Relaxed structures from a DFT study of atomic H adsorbed on Ru(10-15) precovered with 3.0 tmm per nm²

They can include metastable forms and reference structures, such as a clean host or a free molecule. Learned potentials proposed many of the starting structures, and made any amorphous part.

A slab (C16H25Ru80), relaxed in rev-vdW-DF2 with the first 40 atoms held:
121
Lattice="12.5651 0 0 -1.1695 10.7792 0 0 0 22.5" pbc="T T F"
Ru 6.883 0.747 6
Ru 6.591 3.442 6
Ru 6.299 6.136 6
Ru 6.006 8.831 6
Ru 0.308 0.034 6.134
Ru 0.016 2.728 6.134
Ru -0.276 5.423 6.134
Ru -0.569 8.118 6.134
Ru 4.544 1.856 6.804
Ru 4.252 4.551 6.804
Ru 3.96 7.246 6.804
Ru 3.667 9.941 6.804
Ru 10.535 1.143 6.937
Ru 10.242 3.838 6.937
Ru 9.95 6.533 6.937
Ru 9.657 9.227 6.937
Ru 2.498 0.271 7.607
Ru 2.205 2.966 7.607
Ru 1.913 5.661 7.607
Ru 1.621 8.355 7.607
Ru 8.196 2.252 7.741
Ru 7.903 4.947 7.741
Ru 7.611 7.642 7.741
Ru 7.318 10.337 7.741
Ru 0.159 1.381 8.411
Ru -0.134 4.075 8.411
Ru -0.426 6.77 8.411
Ru -0.718 9.465 8.411
Ru 6.149 0.667 8.544
Ru 5.857 3.362 8.544
Ru 5.564 6.057 8.544
Ru 5.272 8.752 8.544
Ru 10.385 2.49 9.214
Ru 10.092 5.185 9.214
Ru 9.8 7.88 9.214
Ru 9.508 10.574 9.214
Ru 3.81 1.777 9.348
Ru 3.518 4.471 9.348
Ru 3.225 7.166 9.348
Ru 2.933 9.861 9.348
Ru 8.344 0.91 10.024
Ru 8.054 3.591 10.017
Ru 7.763 6.295 10.026
Ru 7.463 8.991 10.017
Ru 1.762 0.191 10.124
Ru 1.473 2.886 10.129
Ru 1.186 5.578 10.13
Ru 0.894 8.28 10.127
Ru 5.713 4.711 10.746
Ru 5.997 2.013 10.774
Ru 5.411 7.401 10.783
Ru 5.121 10.1 10.766
Ru 11.966 1.301 10.905
Ru 11.674 4.014 10.925
Ru 11.093 9.369 10.927
Ru 11.386 6.675 10.96
Ru 3.921 0.427 11.616
Ru 3.636 3.12 11.633
Ru 3.337 5.816 11.636
Ru 9.634 2.42 11.732
Ru 9.326 5.089 11.719
Ru 9.034 7.794 11.71
Ru 3.045 8.512 11.651
Ru 8.735 10.485 11.748
Ru 1.291 4.228 12.323
Ru 0.997 6.962 12.324
Ru 0.704 9.579 12.318
Ru 1.566 1.543 12.393
Ru 7.574 0.806 12.525
Ru 7.234 3.546 12.457
Ru 6.962 6.197 12.477
Ru 6.651 8.88 12.461
Ru 11.819 2.651 13.109
Ru 11.327 8.046 13.106
Ru 10.974 10.706 13.107
Ru 5.282 1.972 13.241
Ru 4.925 4.599 13.249
Ru 11.601 5.362 13.185
Ru 4.72 7.319 13.318
Ru 4.361 10.033 13.255
H 9.232 10.426 13.461
C 2.027 1.591 14.529
C 8.132 0.753 14.635
H 9.059 5.325 14.626
H 2.754 0.8 14.749
H 8.738 1.644 14.84
H 2.399 2.594 14.772
C 10.12 5.155 14.825
H 7.493 10.599 14.856
C 0.664 1.317 14.959
H 7.054 6.437 14.988
C 6.159 7.08 15.026
C 10.489 7.664 15.018
H 9.398 7.787 15.026
C 6.751 0.805 15.066
C 10.953 6.281 15.126
C 6.097 2.077 15.209
C -0.251 2.423 15.17
C -0.208 5.983 15.202
C -0.945 10.743 15.163
H 6.777 2.924 15.347
H 10.347 4.192 15.286
C 4.887 4.95 15.341
C 4.916 6.412 15.33
H 0.484 6.822 15.321
C 3.722 7.201 15.291
C 4.849 10.362 15.307
H 2.77 6.667 15.351
H 6.372 8.072 15.424
H -0.148 10.015 15.35
H 0.233 3.331 15.536
H 11.4 2.165 15.725
H 3.939 4.523 15.707
H 0.115 5.064 15.69
H 3.714 8.207 15.705
H 10.99 8.358 15.702
H 5.444 9.545 15.72
H 5.75 4.504 15.847
H 3.892 10.497 15.836
H 10.733 10.609 15.792
H 5.218 2.105 15.87

A slab (C16H25Ru80), relaxed in rev-vdW-DF2 with the first 40 atoms held:
121
Lattice="12.5651 0 0 -1.1695 10.7792 0 0 0 22.5" pbc="T T F"
Ru 6.883 0.747 6
Ru 6.591 3.442 6
Ru 6.299 6.136 6
Ru 6.006 8.831 6
Ru 0.308 0.034 6.134
Ru 0.016 2.728 6.134
Ru -0.276 5.423 6.134
Ru -0.569 8.118 6.134
Ru 4.544 1.856 6.804
Ru 4.252 4.551 6.804
Ru 3.96 7.246 6.804
Ru 3.667 9.941 6.804
Ru 10.535 1.143 6.937
Ru 10.242 3.838 6.937
Ru 9.95 6.533 6.937
Ru 9.657 9.227 6.937
Ru 2.498 0.271 7.607
Ru 2.205 2.966 7.607
Ru 1.913 5.661 7.607
Ru 1.621 8.355 7.607
Ru 8.196 2.252 7.741
Ru 7.903 4.947 7.741
Ru 7.611 7.642 7.741
Ru 7.318 10.337 7.741
Ru 0.159 1.381 8.411
Ru -0.134 4.075 8.411
Ru -0.426 6.77 8.411
Ru -0.718 9.465 8.411
Ru 6.149 0.667 8.544
Ru 5.857 3.362 8.544
Ru 5.564 6.057 8.544
Ru 5.272 8.752 8.544
Ru 10.385 2.49 9.214
Ru 10.092 5.185 9.214
Ru 9.8 7.88 9.214
Ru 9.508 10.574 9.214
Ru 3.81 1.777 9.348
Ru 3.518 4.471 9.348
Ru 3.225 7.166 9.348
Ru 2.933 9.861 9.348
Ru 8.368 0.886 10.029
Ru 8.055 3.602 10.013
Ru 7.745 6.294 10.011
Ru 7.478 8.999 10.018
Ru 1.767 0.191 10.132
Ru 1.461 2.886 10.132
Ru 1.178 5.578 10.11
Ru 0.881 8.281 10.11
Ru 5.999 2.007 10.781
Ru 5.703 4.716 10.78
Ru 5.414 7.403 10.8
Ru 5.117 10.098 10.792
Ru 11.964 1.297 10.948
Ru 11.681 3.996 10.938
Ru 11.398 6.7 10.943
Ru 11.099 9.387 10.908
Ru 3.931 0.438 11.612
Ru 3.62 3.111 11.612
Ru 3.334 5.839 11.612
Ru 3.051 8.518 11.613
Ru 9.616 2.415 11.72
Ru 9.36 5.109 11.689
Ru 9.064 7.767 11.672
Ru 8.723 10.463 11.883
Ru 1.582 1.531 12.333
Ru 1.313 4.269 12.32
Ru 1.003 6.905 12.332
Ru 7.26 3.485 12.435
Ru 0.718 9.672 12.393
Ru 7.527 0.846 12.46
Ru 6.967 6.159 12.528
Ru 6.704 8.885 12.485
Ru 11.297 8.057 13.116
Ru 11.012 10.733 13.129
Ru 5.285 1.954 13.241
Ru 11.87 2.688 13.161
Ru 11.657 5.356 13.16
Ru 4.967 4.613 13.294
Ru 4.654 7.367 13.266
Ru 4.341 10.021 13.334
H -0.066 6.859 13.905
C 8.358 9.887 13.993
H 7.582 9.067 14.232
H 9.141 0.008 14.502
H 9.325 3.269 14.503
C 1.326 10.038 14.476
H 9.22 7.336 14.615
C 9.654 9.457 14.619
C 10.273 2.764 14.704
C 7.324 5.687 14.657
H 2.013 0.197 14.798
H 8.179 5.018 14.816
C 10.013 8.066 14.785
C 2.764 10.069 14.807
H 4.01 1.433 14.944
C 4.672 0.534 14.971
H 2.967 7.934 15.002
H 0.835 9.194 14.988
H 10.147 1.754 15.084
C 6.038 5.118 15.095
C 4.904 6.015 15.119
H 7.514 6.668 15.115
C 3.535 8.876 15.058
C 0.079 2.941 15.22
C 11.361 3.585 15.167
C 5.771 3.717 15.246
C 11.218 5.031 15.213
C 10.505 10.461 15.199
H 6.632 3.045 15.325
H 5.215 7.069 15.309
H 0.954 3.573 15.399
H 10.197 5.383 15.405
H 11.208 0.567 15.629
H 0.161 1.93 15.617
H 4.009 5.731 15.684
H 10.63 7.847 15.668
H 5.415 0.578 15.778
H 11.961 5.553 15.827
H 11.347 10.086 15.795
H 4.918 3.436 15.87
H 4.266 8.913 15.875

A slab (C16H24Ru80), relaxed in rev-vdW-DF2 with the first 40 atoms held:
120
Lattice="12.5651 0 0 -1.1695 10.7792 0 0 0 22.5" pbc="T T F"
Ru 6.883 0.747 6
Ru 6.591 3.442 6
Ru 6.299 6.136 6
Ru 6.006 8.831 6
Ru 0.308 0.034 6.134
Ru 0.016 2.728 6.134
Ru -0.276 5.423 6.134
Ru -0.569 8.118 6.134
Ru 4.544 1.856 6.804
Ru 4.252 4.551 6.804
Ru 3.96 7.246 6.804
Ru 3.667 9.941 6.804
Ru 10.535 1.143 6.937
Ru 10.242 3.838 6.937
Ru 9.95 6.533 6.937
Ru 9.657 9.227 6.937
Ru 2.498 0.271 7.607
Ru 2.205 2.966 7.607
Ru 1.913 5.661 7.607
Ru 1.621 8.355 7.607
Ru 8.196 2.252 7.741
Ru 7.903 4.947 7.741
Ru 7.611 7.642 7.741
Ru 7.318 10.337 7.741
Ru 0.159 1.381 8.411
Ru -0.134 4.075 8.411
Ru -0.426 6.77 8.411
Ru -0.718 9.465 8.411
Ru 6.149 0.667 8.544
Ru 5.857 3.362 8.544
Ru 5.564 6.057 8.544
Ru 5.272 8.752 8.544
Ru 10.385 2.49 9.214
Ru 10.092 5.185 9.214
Ru 9.8 7.88 9.214
Ru 9.508 10.574 9.214
Ru 3.81 1.777 9.348
Ru 3.518 4.471 9.348
Ru 3.225 7.166 9.348
Ru 2.933 9.861 9.348
Ru 8.345 0.907 10.015
Ru 8.055 3.593 10.015
Ru 7.764 6.293 10.026
Ru 7.465 8.994 10.01
Ru 1.764 0.193 10.122
Ru 1.474 2.888 10.129
Ru 1.184 5.578 10.129
Ru 0.895 8.281 10.13
Ru 5.712 4.712 10.749
Ru 5.996 2.012 10.774
Ru 5.414 7.399 10.777
Ru 5.121 10.098 10.768
Ru 11.966 1.304 10.896
Ru 11.676 4.013 10.929
Ru 11.094 9.367 10.921
Ru 11.386 6.675 10.964
Ru 3.924 0.426 11.618
Ru 3.633 3.11 11.634
Ru 3.334 5.819 11.639
Ru 9.635 2.409 11.73
Ru 9.331 5.089 11.72
Ru 9.037 7.806 11.713
Ru 3.042 8.514 11.652
Ru 8.758 10.488 11.728
Ru 1.301 4.241 12.321
Ru 1.002 6.95 12.326
Ru 0.697 9.585 12.318
Ru 1.555 1.528 12.388
Ru 7.595 0.798 12.515
Ru 7.242 3.544 12.453
Ru 6.964 6.201 12.483
Ru 6.661 8.883 12.454
Ru 11.816 2.646 13.108
Ru 11.309 8.058 13.106
Ru 10.921 10.706 13.098
Ru 5.299 1.968 13.239
Ru 4.92 4.592 13.242
Ru 11.606 5.364 13.186
Ru 4.722 7.318 13.313
Ru 4.374 10.031 13.254
C 2.014 1.52 14.529
C 8.218 0.729 14.606
H 9.049 5.328 14.601
H 2.694 0.685 14.741
H 8.826 1.62 14.804
H 2.447 2.497 14.775
C 10.11 5.166 14.808
H 7.583 10.574 14.819
H 7.093 6.398 14.935
C 6.839 0.786 15.039
C 0.638 1.324 14.955
C 6.206 7.053 14.982
C 10.453 7.678 15.012
H 9.361 7.789 15.021
C 10.931 6.3 15.117
C -1.045 10.771 15.148
C 6.183 2.062 15.179
C -0.213 2.476 15.166
C -0.23 6.009 15.206
H 6.866 2.91 15.303
H 10.338 4.207 15.277
C 4.932 4.931 15.336
C 4.963 6.393 15.316
H 0.46 6.849 15.329
C 3.774 7.192 15.308
C 4.927 10.35 15.291
H 2.82 6.664 15.389
H 6.44 8.04 15.383
H -0.295 10.009 15.382
H 0.33 3.367 15.488
H 3.99 4.507 15.719
H 0.088 5.093 15.703
H 3.784 8.195 15.729
H 10.944 8.373 15.703
H 5.519 9.525 15.691
H 10.599 10.688 15.742
H 11.442 2.283 15.753
H 5.804 4.485 15.824
H 3.982 10.495 15.838
H 5.321 2.093 15.861
